Calculated properties

TiGe3O8 (C222, orthorhombic) was studied in PBE0 (remark: doubtful: it includes the strain energy of another functional's geometry), where its alloy formation enthalpy from the I41/amd parent compounds TiO2 and GeO2 equals 17.28 meV/atom. Within hybrid DFT (HSE06), TiGeO4 (I-4m2, tetragonal) (remark: doubtful: it includes the strain energy of another functional's geometry) is found to have an alloy formation enthalpy from the I41/amd parent compounds TiO2 and GeO2 of 16.84 meV/atom.